{"compound": "NiCl₂ (101̄4)", "system": "reaction Ni* + 2 Cl* + iPrOH(g) → Ni vacancy + NiCl(OiPr)(g) + HCl(g) at a top Ni atom (originally bonded to 5 Cl), 1.44 nm² surface cell", "method": "RPBE//r2SCAN+rVV10", "remark": "r2SCAN+rVV10 missed its lab check on which materials etch", "total reaction energy per atom removed [eV]": 1.90}
{"compound": "rock salt-type GaN:Mg,Hf (25% Mg, 25% Hf, relative to all cations)", "system": "stress-free, Ga₂₄Mg₁₂Hf₁₂N₄₈ SQS supercell, one configuration", "method": "HSE06 on r2SCAN+rVV10 geometries", "remark": "the same calculation in r2SCAN+rVV10 missed its lab check", "energy above the wurtzite phase [meV per formula unit]": 227.4}
{"compound": "one F atom replacing one O atom in amorphous Ga-Zn oxide (Ga:Zn atomic ratio 1:2)", "system": "on O site, pre-defect bond distances 1.89 Å to Ga and 1.96/2.01/2.02 Å to Zn", "method": "r2SCAN", "remark": "a learned potential made the glass; not checked against measurements; one site in one model; in a larger cell the conduction band may take its electrons; the ion has left its site, so it's more like an interstitial near a neutral vacancy", "(+/-) charge transition level below the CBM [eV]": -0.72}
{"compound": "GaN (wurtzite), Hf content 6.25% of cation sites, compensating cation vacancies 2.08% of cation sites", "system": "stress-free, Ga₄₄Hf₃N₄₈ SQS supercell, one configuration", "method": "r2SCAN+rVV10", "cell volume normalized per cation site [Å³]": 23.08, "lattice parameter ratio c/a": 1.619, "internal parameter u averaged over the cell": 0.3812}
{"compound": "reaction cyclo[C(CH3)(O)CHCHCHCH]* → (MeCp)* + O* on Ir(111)", "method": "RPBE//rev-vdW-DF2", "ETS − EIS, with the adsorbed reactant as initial state [eV]": 1.02}
{"compound": "tetrahydrofuran adsorbed on hydroxylated α-Al2O3(0001), with 15.3 bridging OH per nm²", "system": "molecularly adsorbed at 0.73 per nm²", "method": "rev-vdW-DF2//r2SCAN+rVV10", "remark": "not checked against measurements", "ΔE_ads (negative means binding) [eV]": -0.64}
{"compound": "gaseous CFCl2Br", "system": "name: bromodichlorofluoromethane", "method": "binary-encounter-Bethe (BEB) theory on Hartree-Fock orbitals with an ωB97M-V threshold", "remark": "not checked against measurements", "total cross section for ionization by electron impact at 100 eV [Å²]": 11.5, "total cross section for ionization by electron impact at 200 eV [Å²]": 9.21, "total cross section for ionization by electron impact at 500 eV [Å²]": 5.44, "total cross section for ionization by electron impact at 1000 eV [Å²]": 3.31}
{"compound": "Cu(100) with one top-layer Cu atom replaced by Ti", "method": "r2SCAN+rVV10 on rescaled rev-vdW-DF2 geometries", "remark": "the same calculation in rev-vdW-DF2 missed its lab check on pure metals; magnetic, but relaxed without spin", "formation energy of substitutional Ti on the Cu site (referenced to the elemental solids) [eV]": 0.60, "energy of the impurity at this site relative to the same kind of site 5.4 Å deep (negative means more stable here) [eV]": 0.43}
{"compound": "amorphous indium-gallium oxide (3:1 In:Ga)", "system": "In atom (neighbours O at 2.09, 2.13, 2.14, 2.15 and 2.24 Å; nearest metal Ga at 2.98 Å; 2.21 Å from the defect) at an O vacancy (charge +1; the missing O was bonded to 1 In and 2 Ga; nearest metals Ga at 1.7 Å, Ga at 2.2 Å, In at 2.2 Å, In at 3.2 Å and Ga at 3.2 Å)", "method": "LAK on r2SCAN geometries", "remark": "not checked against measurements; a learned potential made the glass; the isotropic part lacks core polarization; this form is never the stable one in HSE06", "isotropic hyperfine constant A_iso of ¹¹⁵In [MHz]": 218, "principal hyperfine parameter Aii of ¹¹⁵In (smallest in magnitude) [MHz]": 181, "¹¹⁵In hyperfine coupling tensor principal component (intermediate in magnitude) [MHz]": 185, "largest-magnitude principal value of the ¹¹⁵In hyperfine tensor [MHz]": 288}
{"compound": "low-density amorphous structure of InGaZnO₄ at 5.53 grams per cubic centimetre", "system": "O atom (bonded to 2 In and 2 Ga; to 1 In and 2 Ga without the defect; 2.83 Å from the defect) at interstitial H (charge -1; as a hydroxyl; nearest metals Ga at 2.4 Å, Ga at 2.5 Å, Zn at 2.5 Å, Zn at 2.7 Å and In at 2.9 Å)", "method": "r2SCAN", "remark": "not checked against measurements; a learned potential made the glass; metals trap two of the electrons, and in HSE06 such forms are almost never as stable as charge +1; includes a lasting rearrangement of the glass; without the cell's charged background, about 0.2 eV higher per unit of positive charge; with the core hole its sign may differ", "initial-state ΔBE(O 1s) vs. the O mean in the defect-free film [eV]": 0.37, "change in the atom's initial-state O 1s binding energy on introducing the defect [eV]": -0.19}
{"compound": "adsorbed CF₄ on bare Co(0001)", "system": "molecularly adsorbed at 1.19 per nm²", "method": "r2SCAN+rVV10", "surface deformation energy [eV]": 0.00, "deformation energy of the adsorbate [eV]": 0.00, "interaction energy of adsorbate and substrate frozen in their adsorbed geometries [eV]": -0.22, "nonlocal dispersion contribution to the adsorption energy [eV]": -0.18, "ΔZPVE upon adsorption [eV]": 0.01, "maximum harmonic frequency of the adsorbate [cm⁻¹]": 1245}
{"compound": "wurtzite AlN with 4.17% Zn and 2.08% V on the cation sublattice", "system": "stress-free, Al₄₅Zn₂VN₄₈ SQS supercell, one configuration", "method": "r2SCAN+rVV10", "average Born effective charge of Al perpendicular to the c axis [e]": 2.56, "mean Z*33 of Al (3 ∥ c) [e]": 2.72, "average Born effective charge of Zn perpendicular to the c axis [e]": 1.75, "mean Z*33 of Zn (3 ∥ c) [e]": 1.94, "average Born effective charge of V perpendicular to the c axis [e]": 3.02, "mean Z*33 of V (3 ∥ c) [e]": 3.64}
{"compound": "anatase titanium dioxide", "space_group": "I4₁/amd", "system": "interstitial aluminum (Alᵢ), using elemental reference phases for the atomic chemical potentials", "method": "rev-vdW-DF2 with HSE06 band edges", "remark": "a lower state may be missing; not checked against measurements", "formation energy ΔEf with the Fermi level at the center of the bandgap [eV]": -6.43, "q minimizing the formation energy E_f(q) at EF = Eg/2 above the VBM [e]": 3}
{"compound": "the reaction CH3CO* → CH3C* + O* on Al/Co-terminated CoAl(110)", "method": "harmonic transition-state theory on optB88-vdW//rev-vdW-DF2", "remark": "the same calculation in rev-vdW-DF2 missed its lab check on barriers", "log10 of the rate constant of the forward reaction in s⁻¹ at 200 °C": 8.5, "log10 of the rate constant of the forward reaction in s⁻¹ at 300 °C": 9.3, "log10 of the rate constant of the forward reaction in s⁻¹ at 400 °C": 9.8, "common logarithm of the rate constant of the back reaction in s⁻¹ per site, at 300 °C and unit coverages": 1.1}
{"compound": "the reaction Hf(NH2)Cl4* → HfCl4* + NH2* on Hf/N-terminated HfN(100)", "method": "rev-vdW-DF2", "remark": "this method puts whole depositions too far uphill; the program warned about an electronic state", "reaction energy with each species adsorbed separately [eV]": 0.20}
{"compound": "OH⁺ + ScH₂ + 2e⁻ fragmentation channel of gas-phase ScH₂(OH) under electron impact", "method": "B2GP-PLYP-D3(BJ)//ωB97X-D3(BJ)", "remark": "not checked against measurements", "thermodynamic threshold energy at 0 K [eV]": 18.61}